Cs2SrCdCl6 (Fm-3m); PET-MAD-S 1.6+D3(BJ) (machine-learned potential); formation enthalpy -2.28 eV per atom
cubic HfAuGa (#216); r2SCAN-L; cell volume per atom 20.2 A^3/atom
Ta3W2Ti (P3m1); r²SCAN; basal-plane resistivity due to electron-phonon scattering at room temperature 24.42 uOhm cm; ρph(300 K) along c 25.31 uOhm cm; λ 0.612; conduction-electron mean free path at room temperature 3.771 nm
monoclinic Au4H4SeS3 (#8), ε_biax = -0.8% in the (100) plane; rVV10; strain energy Es 0.145 meV per atom; average in-plane stress (tensile positive) -0.152 GPa